DFT results

According to r2SCAN meta-GGA, a β1-trinickel silicide(111) slab (spin-restricted) has a surface energy of 2.17 J/m².
At the r2SCAN meta-GGA level, an Au4Cu5Si(001) slab in Cmmm shows a surface energy of 1.25 J/m².
At the r2SCAN meta-GGA level, an A15 SnMo3(110) slab shows a surface energy of 2.35 J/m².
According to r2SCAN meta-GGA, a PdCd7Cu16Si8Te8S24(001) slab in Cm (remark: may be polar) has a surface energy of 0.41 J/m².
According to r2SCAN meta-GGA, a B4AsP3(101) slab in I-42m (remark: may be polar) has a surface energy of 2.19 J/m².
According to r2SCAN meta-GGA, a TaScGe(21-30) slab in P-62m has a surface energy of 1.94 J/m².
At the r2SCAN meta-GGA level, a Be2Ta3Si(100) slab in Fd-3m shows a surface energy of 2.43 J/m².
According to r2SCAN meta-GGA, the (130) surface of CeMgZr3N6 in Cmc21 has a surface energy of 1.29 J/m².
According to r2SCAN meta-GGA, a PbAl3CdAs5(112) slab in P1 has a surface energy of 0.70 J/m².
According to DFT (PBEsol), the (0001) surface of LiHf2N3 in P-3m1 has a surface energy of 0.81 J/m².
At the r2SCAN meta-GGA level, the (0001) surface of MoN2 in P-6m2 shows a surface energy of 2.05 J/m².
At the r²SCAN+U level, the (010) surface of CuNi4O5 in C2/m shows a surface energy of 0.98 J/m².
According to r2SCAN meta-GGA, a ZnCu2Ir(0001) slab in R3m has a surface energy of 1.34 J/m².
At the r2SCAN meta-GGA level, the (010) surface of Mn3Ga2Al in Cmmm shows a surface energy of 1.33 J/m².
According to r²SCAN+rVV10, a BePbAg2S4(112) slab in I-4 (remark: may be polar) has a surface energy of 0.54 J/m².
At the r2SCAN meta-GGA level, a Ga4Mn3(001) slab in C2/m shows a surface energy of 1.17 J/m².